DFT results

Formula	System	Theory	Shortest Cr–As bond length, q = +1 [angstrom]	Chromium displacement from the lattice site in the +1 charge state [angstrom]	Shortest Cr–As bond length, q = 0 [angstrom]	Chromium displacement from the lattice site in the 0 charge state [angstrom]	Shortest Cr–As bond length, q = -1 [angstrom]	Chromium displacement from the lattice site in the -1 charge state [angstrom]
zinc-blende aluminum arsenide	Cr_Al	DFT (r2SCAN)	2.44	0.07	2.46	0.06	2.48	0.01